formula, space group, theory, remark, energy of mixing from LaN and YN in the Fm-3m structure [meV/atom]
La3YN4, "Pm-3m, cubic", MACE-MPA-0 (machine-learned potential), doubtful: the cell and its end members may not have kept one structure, 55.69